rev-vdW-DF2 gives the band of the bend of OH bonded to Si (mixed with the Si-O stretch of OH bonded to Si; motion of the slab's own bonds; the higher in wavenumber of 2 such; 2 modes per cell) at the reacting site after the step Y-O-H* + HfCl4 → Y-O-HfCl3* + HCl (earlier: YCp3 binds at O-H and loses Cp as CpH, then H2O replaces the grafted group's Cp with OH, releasing CpH (twice)) on α-cristobalite SiO2(101) with 4.9 single silanols per nm² (1.6 nm² cell) (remark: such values missed their lab check in r2SCAN+rVV10; one OH had gained or lost an atom beforehand, which the equation doesn't show; the product may have lower forms) an ω_harm (intensity-weighted mean) of 944 cm⁻¹.